Calculated properties

Calculations on CuPbOSe [No. 129] with DFT (PBEsol) yield a crystallographic density Dx of 8.05 g/cm^3, an energy relative to the most stable decomposition products of 28 meV per atom and a density of states at the Fermi energy of 0.48 per eV per atom.

With r2SCAN+rVV10, we obtain for NaCl-type AgF a crystallographic density Dx of 7.23 g/cm^3, an energy relative to the most stable decomposition products of 30 meV per atom and a crystal binding energy relative to isolated atoms of 3.17 eV atom⁻¹. When it is measured, the density is 7.076 g/cm³ (293 K) and the cohesive energy is 571 kJ/mol (heats of formation).